DFT results

Within r2SCAN+rVV10, a surface Ni atom (bonded to H and 9 Ni; level with the adsorbate-free surface's top heavy atom; one of 2 alike) beside reacted EtSH (split into C2H5S (on Ni) and H (on Ni)) on clean Ni(111) (surface coverage 1.20 nm⁻²) (remark: other products may be lower) is found to have an internuclear distance of the nickel-hydrogen bond of 1.70 angstrom, a shortest Ni-Ni bond distance of 2.40 angstrom and a maximum bond distance r_max(Ni–Ni) of 2.48 angstrom.